RuPS(001) slab (space group #14), 5.4 Å thick | BLYP | calculated band gap 0.00 eV
Cd8S6TeSe (space group #6) | PBE0 | median energy of the optical transitions 6.994 eV
Ba7Sr4Ca (space group #164), substitutional Y impurity at the Sr site (Y_Sr) (site 1 of 2), substituted fraction x = 1/16 | PET-OMat-S+D3(BJ) (machine-learned potential) | substitution energy 0.81 eV
VPdS2 (space group #187) | r²SCAN+rVV10 | density of states within about 0.4 eV of the Fermi level 0.577 states/eV per atom
Ba4PI5(010) slab (space group #12), 9.7 Å thick | DFT (r2SCAN) | electron affinity 2.05 eV
Rb2NaCuF6 (space group Fm-3m), Zn substituting for Cu, 1 in 4 | PBEsol+DMFT | largest lasting moment of a d shell in the paramagnet 1.772 μB | largest instantaneous moment of a d shell 1.824 μB
Mg2Ir2Si (space group #12), substitutional Au impurity at the Ir site (Au_Ir), substituted fraction x = 1/12 | OFR2 | density of states within about 0.4 eV of the Fermi level 0.372 states/eV per atom
CdHgSSe (space group #8), substitutional As impurity at the S site (As_S) (site 1 of 4), substituted fraction x = 1/8 | vdW-DF-cx (remark: doubtful: it includes the strain energy of another functional's geometry) | substitution energy 1.93 eV
KRuTeO6(11-20) slab (space group #149), 5.2 Å thick | hybrid DFT (HSE06) (remark: not the ground state) | magnetic moment 0.11 μB per atom
wolframite-type scandium tantalate (space group #13), substitutional Ni impurity at the Ta site (Ni_Ta), substituted fraction x = 1/4 | r²SCAN+rVV10 | net spin moment of the cell 1 μB | largest spin moment on one atom 0.351 μB
LuGaB2O5N (space group #1), middle dopant pair | vdW-DF-C09 | net spin moment of the cell 2 μB | largest spin moment on one atom 0.692 μB
ordered Ta1.5Nb0.5Mo (space group #123), neutral Nb antisite on the Ta site (Nb_Ta) (14-fold site), supercell of 24 atoms | r²SCAN+SOC | density of states within about 0.4 eV of the Fermi level 0.959 states/eV per atom
CrTiZrN3 (space group #107) | HSE12 | calculated band gap 0.00 eV
SnTaNbO6 (space group Cm), (010) surface, 7.7 Å film | hybrid DFT (HSE06) | mean distance to the nearest neighbour 1.875 Å | distance between the film's outermost nuclei 7.163 Å | shortest distance between two atoms 1.778 Å
Ca4InSb (space group #123), neutral Sb antisite on the Ca site (Sb_Ca), 24-atom supercell, referenced to the pure elements | TM (remark: doubtful: it includes the strain energy of another functional's geometry) | formation energy 0.39 eV
CaScZn4 (space group F-43m), Zr substituting for Sc, 1 in 4 | PET-OMat-S (machine-learned potential) | substitution energy 0.45 eV